Computed values

Task: estimate the r2SCAN+rVV10 result for (NH4)2Se2 in Amm2.
Answer: nearest-neighbour bond length d(N–H) 1.03 Å and nearest-neighbour Se–Se distance 2.43 Å

Q: What does r²SCAN give for La2MgMnSe5 in Cmc21?
A: The nearest-neighbour bond length d(Mn–Se) is 2.46 Å, the nearest-neighbour bond length d(Mg–Se) is 2.65 Å and the nearest-neighbour bond length d(La–Se) is 3.05 Å.

Task: estimate the r2SCAN+rVV10 result for C15H13Cl3N3NdO in P-1.
Answer: nearest-neighbour bond length d(H–O) 0.98 Å, nearest-neighbour bond length d(H–C) 1.08 Å, nearest-neighbour bond length d(N–C) 1.34 Å, nearest-neighbour bond length d(H–Cl) 2.18 Å and nearest-neighbour bond length d(Nd–O) 2.52 Å

Task: estimate the r²SCAN result for In12Ga7Sn in R-3.
Answer: nearest-neighbour bond length d(In–Ga) 2.90 Å and nearest-neighbour bond length d(Ga–Sn) 2.92 Å

Task: estimate the r2SCAN+U+rVV10 result for K6Fe3Br14 in P1.
Answer: nearest-neighbour bond length d(Fe–Br) 2.35 Å and nearest-neighbour bond length d(K–Br) 3.17 Å

Task: estimate the r²SCAN result for Rb3SiH7 in P4/mbm.
Answer: nearest-neighbour bond length d(Si–H) 1.60 Å and nearest-neighbour bond length d(Rb–H) 2.86 Å

Task: estimate the r2SCAN+rVV10 result for Sr2ScBi2 in Ibam.
Answer: nearest-neighbour bond length d(Sc–Bi) 2.95 Å and nearest-neighbour bond length d(Sr–Bi) 3.37 Å

Q: What does r²SCAN give for CaSiN2 (calcium silicon nitride) in P21/c?
A: The nearest-neighbour bond length d(Si–N) is 1.71 Å and the nearest-neighbour bond length d(Ca–N) is 2.36 Å.